Ba-Fe-Al compound BaFe2Al9 (space group P6/mmm), neutral point defect O_{i}, 24-atom cell by PBEsol → density of electronic states g(E) within roughly 0.4 eV on either side of the Fermi level 0.473 states/eV per atom
indium aluminum zinc oxide (InAlZnO4) (space group R3m), (11-20) face, 4.9 Å film by PBE+D3 → computed min. direct gap 1.284 eV
rock salt LuSe (space group Fm-3m), (110) face, 9.8 Å film by LDA → computed energy gap 0.00 eV
In2PAs (space group R3m), (11-20) face, 10.6 Å film by r2SCAN → conduction band minimum below the vacuum level 4.05 eV
SnPtS2Se2 (space group C2/m), sheet, 3 layers by PBE+D3(BJ) → average nearest-neighbor distance 2.483 Å, thickness excluding van der Waals radii 14.63 Å, average interlayer spacing 5.737 Å
MoSeTe (space group P63mc) by PBE0@PBE → computed energy gap 1.69 eV
Au-Cu-Sn compound AuCu2Sn3 (space group C2/m), (110) face, 12.4 Å film by LDA → electron work function 4.50 eV
2H-SnS2 (space group P-3m1), under +1% of biaxial strain in the (0001) plane by PBE+D3(BJ) → cell length a 3.707 Å, cell parameter along the c axis 5.741 Å; vs experimental value: unstrained SnS2 (hexagonal, P-3m1): a = 3.638, c = 5.88 Å
PbCd4S5 (space group C2/m), neutral S vacancy (next to 6 Cd), 30-atom cell, from the pure elements by LDA (remark: doubtful: it includes the strain energy of another functional's geometry) → defect formation enthalpy ΔH_f 3.38 eV
TaNbGa6 (space group C2/m) by PET-OMAD-S (machine-learned potential) → formation enthalpy -0.29 eV/atom
HfTiGe2 (space group Amm2), (010) surface, 3.8 Å film by PBEsol → surface energy γ 1.88 J m-2
Cs2Sn2Cl3Br3 (space group Amm2) by SCAN (remark: doubtful: it includes the strain energy of another functional's geometry) → formation enthalpy -1.54 eV/atom
BeGeAs2 (space group R3m), (11-20) face, 7.6 Å film by rev-vdW-DF2 → conduction band minimum below the vacuum level 4.89 eV
tantalum niobium nitride (TaNbN2) (space group P-6m2), (11-20) face, 7.4 Å film by PBEsol → surface energy γ 2.90 J m-2
zirconium titanium silicide (ZrTiSi2) (space group Pmn2_1), (100) face, 5.6 Å film by optB88-vdW → electron work function 4.12 eV
Ti6CN5 (space group C2/m), (100) face, 13.6 Å film by SevenNet-0 (machine-learned potential) → surface energy γ 2.63 J m-2